Calculated properties

* intermetallic Sr3CaHg8 in Cm: r²SCAN (remark: doubtful: the reference from which the result counts may be unsound) mixing energy relative to CaHg2 and SrHg2 in the Imma structure 6.870 meV/atom
* Hf2V2C3 (hafnium vanadium carbide) in I4/mmm: SevenNet-0 (machine-learned potential) softest optical mode frequency at q = 0 (negative if unstable) 123.7 cm-1
* CdHgSTe in Cm: r²SCAN calculated Eg 0.20 eV
* NbP (niobium phosphide) in Pnma, constrained to the WP lattice: GGA-PBEsol softest optical mode frequency at q = 0 (negative if unstable) 149.1 cm-1